DFT-r2SCAN gives an O atom (bonded to 3 Ga; 2.83 Å from the defect) at an O vacancy with one H 3.9 Å away (charge -1; as H on metal; the missing O was bonded to 1 In, 2 Ga and 1 Zn; the metals nearest to the vacant site are Zn at 1.5 Å, Ga at 1.8 Å, Ga at 2.1 Å, Zn at 2.6 Å and In at 3.6 Å) in amorphous In-Ga-Zn oxide (In:Ga:Zn = 2:3:1) (remark: such values missed their lab check; a learned potential made the glass; metals trap two of the electrons, and in HSE06 such forms are almost never as stable as charge +1) a ¹⁷O quadrupole coupling constant (C_Q) of 5.11 MHz and an electric field gradient asymmetry parameter of 0.78.

HSE06 on r2SCAN geometries predicts that an O atom (bonded to 1 In and 2 Ga; 3.63 Å from the defect) at interstitial H (charge +1; as a hydroxyl; nearest metals Ga at 2.5 Å, Ga at 2.7 Å, Ga at 2.7 Å, In at 2.7 Å and Ga at 3.3 Å) in amorphous In-Ga oxide (In:Ga = 1:2) (remark: such values missed their lab check; a learned potential made the glass) has a ¹⁷O quadrupole coupling constant (C_Q) of 4.38 MHz.

HSE06 on r2SCAN geometries gives an O atom (bonded to 2 Ga and 2 Zn; 3.35 Å from the defect) at interstitial H (charge +1; as a hydroxyl; nearest metals Ga at 2.4 Å, Zn at 2.4 Å, Ga at 2.7 Å, Ga at 2.7 Å and Zn at 2.9 Å) in amorphous Ga-Zn-O with Ga:Zn = 1:1 (remark: such values missed their lab check; a learned potential made the glass; includes a lasting rearrangement of the glass) a ¹⁷O quadrupole coupling constant (C_Q) of 4.25 MHz.

DFT-r2SCAN predicts that an O atom (bonded to 3 In and 1 Ga; 2.82 Å from the defect) at an O vacancy (charge +2; the missing O was bonded to 4 In; nearest metals In at 2.3 Å, In at 2.4 Å, In at 2.6 Å, In at 2.7 Å and Ga at 3.3 Å) in amorphous multicomponent oxide with In, Ga and Zn cations in a mole ratio of 3:2:1 (remark: such values missed their lab check; a learned potential made the glass; the structure isn't a minimum in HSE06) has a ¹⁷O quadrupole coupling constant (C_Q) of 2.06 MHz and an electric field gradient asymmetry parameter of 0.49.

LAK on r2SCAN geometries predicts that an O atom (bonded to 1 In and 2 Zn; 3.27 Å from the defect) at an O vacancy with one H 4.3 Å away (charge +1; as H on metal; the missing O was bonded to 2 In and 1 Ga; the metals nearest to the vacant site are Ga at 1.9 Å, In at 2.4 Å, In at 2.9 Å, Zn at 3.3 Å and Zn at 4.0 Å) in low-density amorphous structure of InGaZnO₄ at 4.75 grams per cubic centimetre (remark: such values missed their lab check; a learned potential made the glass) has a ¹⁷O quadrupole coupling constant (C_Q) of 5.33 MHz.

HSE06 on r2SCAN geometries predicts that an O atom (bonded to 3 In; to 3 In and 1 Zn without the defect; 2.75 Å from the defect) at an O vacancy (charge 0; the missing O was bonded to 3 In; nearest metals In at 1.7 Å, In at 2.3 Å, In at 2.5 Å, In at 3.0 Å and In at 3.2 Å) in amorphous In-Zn-O with In:Zn = 2:1 (remark: such values missed their lab check; a learned potential made the glass; the structure isn't a minimum in HSE06) has a ¹⁷O quadrupole coupling constant (C_Q) of 4.50 MHz.

HSE06 on r2SCAN geometries gives an O atom (bonded to 2 Ga and 1 Zn; 2.89 Å from the defect) at an O vacancy (charge +2; the missing O was bonded to 3 Ga; nearest metals Ga at 2.0 Å, Ga at 2.1 Å, Ga at 2.7 Å, Ga at 2.9 Å and Ga at 3.3 Å) in amorphous Ga-Zn-O with Ga:Zn = 5:1 (remark: such values missed their lab check; a learned potential made the glass; includes a lasting rearrangement of the glass) a ¹⁷O quadrupole coupling constant (C_Q) of 6.25 MHz.

LAK on r2SCAN geometries gives an O atom (bonded to 4 Zn; 2.84 Å from the defect) at an O vacancy with one H 2.2 Å away (charge -1; as H on metal; the missing O was bonded to 1 In and 3 Zn; the metals nearest to the vacant site are Zn at 1.6 Å, In at 1.9 Å, Zn at 2.1 Å, Zn at 2.2 Å and Zn at 3.2 Å) in amorphous In-Zn-O with In:Zn = 1:3 (remark: such values missed their lab check; a learned potential made the glass; the structure isn't a minimum in HSE06; it may ionize in a larger cell; metals trap two of the electrons, and in HSE06 such forms are almost never as stable as charge +1) a ¹⁷O quadrupole coupling constant (C_Q) of -2.11 MHz.

HSE06 on r2SCAN geometries predicts that an O atom (bonded to 2 Ga at 1.76 to 1.83 Å) in am-Ga₂O₃ (no defects, quench #5) (remark: such values missed their lab check; a learned potential made the glass) has a ¹⁷O quadrupole coupling constant (C_Q) of 5.90 MHz.

LAK on r2SCAN geometries gives an O atom (bonded to 2 Ga and 1 Zn; 2.34 Å from the defect) at interstitial H (charge -1; as a hydroxyl; nearest metals Ga at 2.4 Å, Ga at 2.6 Å, Ga at 2.9 Å, Zn at 3.0 Å and Ga at 3.1 Å) in amorphous Ga-Zn-O with Ga:Zn = 2:1 (remark: such values missed their lab check; a learned potential made the glass; metals trap two of the electrons) a ¹⁷O quadrupole coupling constant (C_Q) of 4.61 MHz.

HSE06 on r2SCAN geometries gives an O atom (bonded to 2 In and 2 Ga at 1.95 to 2.32 Å) in amorphous In-Ga-O with In:Ga = 2:1 (no defects, quench #7) (remark: such values missed their lab check; a learned potential made the glass) a ¹⁷O quadrupole coupling constant (C_Q) of 3.31 MHz.